## the reaction MoO2Cl2* → MoO2Cl* + Cl* on Mo(110) precovered with 10.7 O per nm², 1.12 nm² cell
harmonic transition-state theory on rev-vdW-DF2 results
remark: this method missed its lab check on clean surfaces' barriers; the layer rearranges into a higher form than its reference, and a lower one may exist; an adsorbed state may be short-lived; it may split as it lands; the layer has a lower arrangement that the search missed; the barrier may be far too high, as the path may not begin at the reactant's lowest pose; no saddle was found on the path; may be too fast, as any rise to the separated fragments isn't counted
decadic logarithm of the forward rate coefficient in s⁻¹ at 200 °C: 3.8
decadic logarithm of the forward rate coefficient in s⁻¹ at 300 °C: 5.4
decadic logarithm of the forward rate coefficient in s⁻¹ at 400 °C: 6.5

## gas-phase dissociation SnMe(SiH3)⁻ → SnMe + SiH3⁻
ωB97M-V//ωB97X-D3(BJ) results
remark: not checked against measurements
ΔE of dissociation at 0 K: 2.10 eV

## interstitial H in amorphous In-Zn oxide (In:Zn = 1:3), mean over samples, Fermi level at the conduction band minimum, against ½H2
DD-PBE0 results
remark: a learned potential made the glass; the activation energy is too high, to judge by measurements
combined formation (lowest) and long-range migration energy, E_f + E_b, in the +1 charge state: 0.36 eV

## Al3Ti in I4/mmm, substitutional Ga impurity at the Ti site
optB86b-vdW on r²SCAN geometries results
remark: not checked against measurements
E_sol(Ga), μ_Ga = E_bulk(Ga), μ_Ti = E_bulk(Ti): 2.36 eV

## ZnO, zinc–oxygen divacancy, charge +1, spin 1/2, about C1 symmetry, nucleus: O with 4 Zn at 1.96 to 1.98 Å, 3.02 Å from the atom with the most spin
DD-PBE0 on HSE06 geometries results
isotropic ¹⁷O hyperfine constant A_iso: -3.54 MHz
b(¹⁷O) in A∥ = a + 2b: -5.55 MHz
oxygen-17 quadrupole coupling constant (QCC): -0.53 MHz
Voronoi spin population of the atom: 0.030 electrons

## H_i in an m-HfO2(001) stack with Ti3AlC(001) electrodes on both sides, in monoclinic HfO2, 5.4 Å from the outermost electrode plane at interface 1, 7.5×10¹³ cm⁻²
LAK results
remark: one site in one model
charge state of the defect when the electrode sets the Fermi level: -1 e
electrons donated by the defect to the electrode (Bader): -0.27
Bader charge of the H atom: -0.63 e

## post-reaction complex of the ligand exchange Ga(C2H5)3 + AlCl3 → Ga(C2H5)2Cl + Al(C2H5)Cl2 in the gas phase, S = 0
ωB97X-D3(BJ) results
entropy with respect to the infinitely separated reactants (298 K, 1 bar): -169.1 J/(mol K)
bond length d_Ga–Cl of the additional bond between the two reacting species: 2.41 Å
Mayer bond order (MBO) of the additional Ga–Cl bond linking the reactants: 0.45
net Hirshfeld charge on the first reactant moiety: 0.04 e

## single H2O inserted into amorphous In-Ga-Zn oxide (2:1:2 cation ratio) as an intact molecule or an OH pair, at a site beside a void where it rests at charge 0 as two hydroxyls, with O bonded to Ga at 2.10 Å, Zn at 2.19 Å, In at 2.28 Å, and O bonded to Ga at 1.92 Å, Zn at 2.20 Å, In at 2.22 Å
HSE06 (relaxed in HSE06) results
remark: a learned potential made the glass; not checked against measurements, and a related check on crystals missed; one site in one model
ΔE(molecule → 2 OH): 0.04 eV

## monoclinic HfO2 in P21/c, complex formed by H at an interstitial site and a substitutional Sr impurity at the Hf site, overall spin moment 0 μB when the defect charge is +1, 1 μB when it is 0
HISS results
remark: one charge is never the lowest (negative U); the host also self-traps holes; from an extrapolated curve; such barriers missed their lab check, and real ones can be far lower
nonradiative hole capture barrier in the Marcus approximation, charge state 0 before capture: 0.35 eV

## gas-phase silylation Rh(acac)(cod) + Si2H6 → Rh(SiH3)(cod) + SiH3OC(CH3)(CHC(CH3)(O)), acac: acetylacetonate, cod: 1,5-cyclooctadiene
PW6B95-D3(BJ)//ωB97X-D3(BJ) results
remark: not checked against measurements; a far lower saddle may exist
enthalpy of the singlet transition state for step 2 of 2 relative to the separated reactants at 298 K: 29.2 kJ/mol

## beta-SiC, substitutional Al impurity at the C site, q = +3, 2 unpaired spins, Al relaxed into an interstitial-vacancy-like geometry
PBEsol (partly with r²SCAN force constants) + T-matrix results
remark: not checked against measurements; the defect's scattering is probably a little low; a weak resonance can come from the cell's size; leaves out scattering by the defect's spin or reorientation; from a small supercell, whose images affect the defect strongly
phonon-scattering resonance frequency f_res: 4.5 THz

## amorphous oxide of Ga and Zn in the atomic ratio 1:5, Zn atom (bonded to 4 O; 3.64 Å from the defect) at an O vacancy holding two H (charge 0; as two H on metals; the missing O was bonded to 2 Ga and 1 Zn; nearest metals Ga at 1.7 Å, Zn at 1.9 Å, Ga at 2.9 Å, Zn at 3.4 Å and Zn at 3.6 Å)
LAK on r²SCAN geometries results
remark: such values missed their lab check; a learned potential made the glass; includes a lasting rearrangement of the glass
⁶⁷Zn quadrupole coupling C_Q (eQV_zz/h): -18.4 MHz

## reaction TiCl4(g) + 5/2 SiH4(g) → TiSi2(s) + 1/2 SiCl2(g) + 7/2 H2(g) + 3 HCl(g)
CCSD(T) with measured sublimation enthalpies and rev-vdW-DF2's formation energy of the solid results
change in enthalpy on reaction, ΔH, at 298 K: 1.93 eV

## the reaction NH2N* → NHN* + H* on Ir(211)
harmonic transition-state theory on RPBE//rev-vdW-DF2 results
decadic logarithm of the forward rate coefficient in s⁻¹ at 200 °C: 4.1
decadic logarithm of the forward rate coefficient in s⁻¹ at 300 °C: 5.6
decadic logarithm of the forward rate coefficient in s⁻¹ at 400 °C: 6.6
log10 of the reverse rate constant in s⁻¹ at 300 °C, per site at unit coverages: 1.6

## the product complex of the gas-phase silylation Ir(MeCp)(chd) + SiH4 → Ir(SiH3)(chd) + MeCpH, singlet; MeCpH: 1-methylcyclopentadiene, chd: 1,3-cyclohexadiene
PW6B95-D3(BJ)//ωB97X-D3(BJ) results
remark: not checked against measurements
H − H(separated reactants) at 298 K: -18.3 kJ/mol

## aqueous [Cu(NO3)(OH)]⁻, linear, singlet, ligand bound by 1 O; ligand, in any protonation state: nitrate
ωB97M-V/SMD//B3LYP-D4 with no outer waters results
Cu–O(ligand) Wiberg bond index: 0.21
Wiberg bond index (WBI) between Cu and the hydroxo ligand: 0.31

## 2-atom W nanocluster on adsorbate-free beta-Si3N4(0001), unreacted with the surface
r²SCAN+rVV10 results
remark: this method missed its lab check; an atom lies within the surface; rests on an intact structure that is metastable against reacting with the surface; the surface is metastable, as it has a lower form; the flat form isn't level
energy of the heaped or upright form less the flat-lying form: 0.25 eV

## O interstitial in low-density amorphous InGaZnO4 (5.24 g/cm³), site-averaged, E_F at the CBM, relative to ½O2
DD-PBE0 results
remark: a learned potential made the glass; not checked against measurements, and a related check on crystals missed
formation energy in charge state 0: 0.92 eV
formation energy in charge state -2: -2.21 eV

## Pb-substituted anatase TiO2 with 1 Pb on the Ti sublattice and 1 vacancy on the O sublattice per 8 f.u., stress-free monoclinic cell (Cm), most stable ordering examined, axes of the anatase prototype with a ≤ b, constant-strain values for one domain at 0 K
r²SCAN+rVV10 with PBEsol's Born charges and ε∞ results
remark: this method missed its lab check; the anatase cell is partly reconstructed; the cell is polar, so this may be a frozen ferroelectric's response
directionally averaged static relative permittivity ε_r: 31.5
total (electronic + ionic) dielectric constant along a: 40.4
static permittivity ε_b: 29.9
c-axis static κ: 24.3

## amorphous multicomponent oxide with In, Ga and Zn cations in a mole ratio of 10:1:1, 6 Zn atoms, quenched sample no. 2, free of defects
LAK on r²SCAN geometries results
remark: such values missed their lab check; a learned potential made the glass
mean absolute ⁶⁷Zn quadrupolar coupling constant C_Q over all sites: 24.0 MHz
average absolute ⁶⁷Zn NQCC (C_Q) across the 4 sites bonded to 4 O atoms: 24.1 MHz

## the gas-phase ion-pair formation e⁻ + GeCl(OEt) → Ge(OEt)⁺ + Cl⁻ + e⁻
ωB97M-V//ωB97X-D3(BJ) results
remark: not checked against measurements
thermodynamic energy threshold E_thr at 0 K: 7.05 eV

## MoO2Cl2 + SiH3 → MoO2Cl + SiH3Cl reaction with all species adsorbed on Si-terminated Mo5Si3(110)
harmonic transition-state theory on optB88-vdW//rev-vdW-DF2 results
remark: the same calculation in rev-vdW-DF2 missed its lab check on barriers
log10 of the site-normalized forward rate constant in s⁻¹ at unit coverages, 200 °C: 0.4
log10 of the site-normalized forward rate constant in s⁻¹ at unit coverages, 300 °C: 2.6
log10 of the site-normalized forward rate constant in s⁻¹ at unit coverages, 400 °C: 4.2
log10 of the reverse rate constant in s⁻¹ at 300 °C, per site at unit coverages: 2.8

## lanthanum-doped Hf0.5Zr0.5O2, monoclinic P21/c polymorph, 6.25% cation-site substitution, 1.56% of O sites vacant as compensation, epitaxially strained to the (001) plane of the polar phase at +1% biaxial strain, in its own lowest-energy orientation, single Hf15Zr15La2O63 SQS
GGA-PBEsol results
remark: not checked against measurements
orientationally averaged static dielectric constant, clamped cell: 20.9
static ε_zz at fixed strain, z along the film normal, the long axis along z and the twofold axis normal to z: 17.4
mean electronic dielectric constant: 5.13
lowest eigenvalue of the clamped static dielectric tensor: 17.1
ε_2^S (static, ε_1^S ≤ ε_2^S ≤ ε_3^S, principal values): 22.5
largest principal static dielectric constant at fixed strain: 22.9

## gas-phase dissociative ionization e⁻ + InH3(OMe2) → InH3⁺ (as loosely held pieces) + Me2O + 2 e⁻
CCSD(T)//ωB97X-D3(BJ) results
remark: not checked against measurements
thermodynamic energy threshold E_thr at 0 K: 10.23 eV